First-principles data

Compound  Symmetry  Functional  Result
Y₂Cu₂Zn  P4/mbm  r2SCAN  Y 4d orbital occupancy per atom 2.4; band center ε_4d − EF of occupied Y states -2.01 eV; Cu 3d orbital occupancy per atom 9.7; band center ε_3d − EF of occupied Cu states -3.47 eV; Zn 3d orbital occupancy per atom 10; band center ε_3d − EF of occupied Zn states -7.00 eV
KSF₅  Cc  r2SCAN  K 3p orbital occupancy per atom 6.0; occupied K 3p band center relative to the valence band maximum -10.80 eV; S 3p orbital occupancy per atom 1.8; occupied S 3p band center relative to the valence band maximum -6.21 eV; F 2p orbital occupancy per atom 5.4; occupied F 2p band center relative to the valence band maximum -3.62 eV
BaSnOS  Pbcm  r²SCAN+rVV10  O 2p orbital occupancy per atom 5.1; occupied O 2p band center relative to the valence band maximum -3.00 eV; S 3p orbital occupancy per atom 5.1; occupied S 3p band center relative to the valence band maximum -1.19 eV
Ca₃CoIn₃Sn₂  P-62m  r2SCAN  Sn 5s orbital occupancy per atom 1.6; band center ε_5s − EF of occupied Sn states -7.34 eV; Sn 5p orbital occupancy per atom 3.5; band center ε_5p − EF of occupied Sn states -2.06 eV
La₃Au₂Ga₉  Immm  r2SCAN  Ga 4s orbital occupancy per atom 1.1; band center ε_4s − EF of occupied Ga states -6.54 eV; Ga 4p orbital occupancy per atom 2.0; band center ε_4p − EF of occupied Ga states -3.33 eV
Tl₂InBr₃  R-3c  r²SCAN+rVV10  Tl 6s orbital occupancy per atom 1.9; occupied Tl 6s band center relative to the valence band maximum -4.84 eV; Tl 6p orbital occupancy per atom 0.8; In 5s orbital occupancy per atom 1.9; occupied In 5s band center relative to the valence band maximum -3.12 eV; In 5p orbital occupancy per atom 0.9
ScHfIrZn  F-43m  r2SCAN  Sc 3d orbital occupancy per atom 2.0; band center ε_3d − EF of occupied Sc states -2.58 eV; Hf 5d orbital occupancy per atom 3.3; band center ε_5d − EF of occupied Hf states -2.67 eV; Ir 5d orbital occupancy per atom 8.0; band center ε_5d − EF of occupied Ir states -3.30 eV
Rb₂KAlH₆  Fm-3m  r2SCAN  Rb 4p orbital occupancy per atom 6.0; occupied Rb 4p band center relative to the valence band maximum -10.51 eV; K 3p orbital occupancy per atom 6.0; occupied K 3p band center relative to the valence band maximum -13.20 eV; Al 3p orbital occupancy per atom 2.2; occupied Al 3p band center relative to the valence band maximum -2.16 eV
AgAuIn  P4/nmm  r2SCAN  In 5p orbital occupancy per atom 2.3; band center ε_5p − EF of occupied In states -3.71 eV
Zr₂GaSi  P2₁/m  r2SCAN  Zr 4d orbital occupancy per atom 3.1; band center ε_4d − EF of occupied Zr states -1.88 eV; Ga 4s orbital occupancy per atom 1.1; band center ε_4s − EF of occupied Ga states -6.89 eV; Ga 4p orbital occupancy per atom 2.4; band center ε_4p − EF of occupied Ga states -2.80 eV
Y₃RhPt₂Ga₂Sn  Amm2  r2SCAN  Ga 4s orbital occupancy per atom 1.2; band center ε_4s − EF of occupied Ga states -6.49 eV; Ga 4p orbital occupancy per atom 2.2; band center ε_4p − EF of occupied Ga states -2.60 eV; Sn 5s orbital occupancy per atom 1.3; band center ε_5s − EF of occupied Sn states -7.83 eV
Ba6In5  Immm  r2SCAN  Ba 5p orbital occupancy per atom 6.0; band center ε_5p − EF of occupied Ba states -14.28 eV; In 5s orbital occupancy per atom 1.7; band center ε_5s − EF of occupied In states -5.01 eV; In 5p orbital occupancy per atom 2.7; band center ε_5p − EF of occupied In states -1.05 eV
1T-MnSe2  P-3m1  r²SCAN+rVV10  Mn 3d orbital occupancy per atom 5.3; band center ε_3d − EF of occupied Mn states -3.64 eV; Se 4p orbital occupancy per atom 4.5; band center ε_4p − EF of occupied Se states -3.24 eV
ScNi₄Si  Cmmm  r2SCAN  Sc 3d orbital occupancy per atom 1.8; band center ε_3d − EF of occupied Sc states -2.47 eV; Ni 3d orbital occupancy per atom 8.9; band center ε_3d − EF of occupied Ni states -2.16 eV; Si 3p orbital occupancy per atom 3.2; band center ε_3p − EF of occupied Si states -4.61 eV
La2CeN3  C2/c  r2SCAN  Ce 4f orbital occupancy per atom 1.0; band center ε_4f − EF of occupied Ce states -0.99 eV; N 2p orbital occupancy per atom 4.0; band center ε_2p − EF of occupied N states -2.39 eV
Ni₅Ru  Cmmm  r2SCAN  Ni 3d orbital occupancy per atom 8.8; band center ε_3d − EF of occupied Ni states -2.44 eV; Ru 4d orbital occupancy per atom 7.4; band center ε_4d − EF of occupied Ru states -3.29 eV
ZrCoGe  P4/nmm  r2SCAN  Ge 4p orbital occupancy per atom 3.2; band center ε_4p − EF of occupied Ge states -3.26 eV
RbNpH₂Br₈  P-1  r²SCAN+rVV10  Rb 4p orbital occupancy per atom 6.0; occupied Rb 4p band center relative to the valence band maximum -9.64 eV; Np 6d orbital occupancy per atom 2.5; Np 5f orbital occupancy per atom 3.8; occupied Np 5f band center relative to the valence band maximum -1.03 eV; H 1s orbital occupancy per atom 0.5
Ca₄ZnGa₃  Pmm2  r2SCAN  Zn 3d orbital occupancy per atom 10; band center ε_3d − EF of occupied Zn states -7.21 eV; Ga 4s orbital occupancy per atom 1.5; band center ε_4s − EF of occupied Ga states -5.94 eV; Ga 4p orbital occupancy per atom 3.0; band center ε_4p − EF of occupied Ga states -1.60 eV
CaHg₃Cl₈  Cm  r²SCAN+rVV10  Hg 5d orbital occupancy per atom 10; occupied Hg 5d band center relative to the valence band maximum -5.31 eV; Cl 3p orbital occupancy per atom 5.6; occupied Cl 3p band center relative to the valence band maximum -1.69 eV
ZrGeTeSe₃  Cmc2₁  r²SCAN+rVV10  Zr 4d orbital occupancy per atom 2.9; Ge 4s orbital occupancy per atom 1.6; occupied Ge 4s band center relative to the valence band maximum -8.13 eV; Ge 4p orbital occupancy per atom 2.4; Te 5s orbital occupancy per atom 1.8; occupied Te 5s band center relative to the valence band maximum -10.94 eV
Ba₃WO₅Cl₂  Cmcm  r2SCAN  Ba 5p orbital occupancy per atom 5.9; occupied Ba 5p band center relative to the valence band maximum -10.62 eV; W 5d orbital occupancy per atom 3.1; occupied W 5d band center relative to the valence band maximum -3.82 eV; O 2p orbital occupancy per atom 5.1; occupied O 2p band center relative to the valence band maximum -2.00 eV
Ba₂MgAg₄Ge₃  P-4m2  r2SCAN  Ge 4p orbital occupancy per atom 3.6; band center ε_4p − EF of occupied Ge states -2.15 eV
Pd₆AuIn  P-6m2  r2SCAN  In 5p orbital occupancy per atom 1.9; band center ε_5p − EF of occupied In states -3.63 eV
Gd₃AlO₆  Cmc2₁  r2SCAN  Gd 5d orbital occupancy per atom 1.2; occupied Gd 5d band center relative to the valence band maximum -2.38 eV; Gd 4f orbital occupancy per atom 7.1; occupied Gd 4f band center relative to the valence band maximum -2.10 eV; Al 3p orbital occupancy per atom 0.7; occupied Al 3p band center relative to the valence band maximum -3.02 eV
La2Ni3P  Fmmm  r2SCAN  P 3p orbital occupancy per atom 3.8; band center ε_3p − EF of occupied P states -3.70 eV
CaFeP2O7  P21/c  r²SCAN+U  Fe 3d orbital occupancy per atom 6.2; occupied Fe 3d band center relative to the valence band maximum -3.22 eV; P 3p orbital occupancy per atom 1.1; occupied P 3p band center relative to the valence band maximum -6.94 eV; O 2p orbital occupancy per atom 5.1; occupied O 2p band center relative to the valence band maximum -4.56 eV
La₇Pt₄Au  Cm  r2SCAN  La 5d orbital occupancy per atom 2.1; band center ε_5d − EF of occupied La states -2.29 eV; La 4f orbital occupancy per atom 0.2; band center ε_4f − EF of occupied La states -2.46 eV; Pt 5d orbital occupancy per atom 8.9; band center ε_5d − EF of occupied Pt states -3.69 eV
NaTl  P63/mmc  r2SCAN  Tl 6s orbital occupancy per atom 1.4; band center ε_6s − EF of occupied Tl states -6.84 eV; Tl 6p orbital occupancy per atom 2.3; band center ε_6p − EF of occupied Tl states -2.30 eV
Cu₁₀Al₇  C2/m  r2SCAN  Cu 3d orbital occupancy per atom 9.7; band center ε_3d − EF of occupied Cu states -3.85 eV; Al 3p orbital occupancy per atom 2.5; band center ε_3p − EF of occupied Al states -3.91 eV
Eu₄OCl₆  P6₃mc  r²SCAN+rVV10  Eu 5d orbital occupancy per atom 0.9; occupied Eu 5d band center relative to the valence band maximum -5.94 eV; Eu 4f orbital occupancy per atom 7.0; occupied Eu 4f band center relative to the valence band maximum -0.22 eV; O 2p orbital occupancy per atom 4.8; occupied O 2p band center relative to the valence band maximum -4.51 eV
Pb4O(BO3)(PO4)  P21/c  r2SCAN  Pb 6s orbital occupancy per atom 1.8; occupied Pb 6s band center relative to the valence band maximum -5.43 eV; Pb 6p orbital occupancy per atom 1.0; occupied Pb 6p band center relative to the valence band maximum -3.09 eV; B 2p orbital occupancy per atom 1.0; occupied B 2p band center relative to the valence band maximum -4.50 eV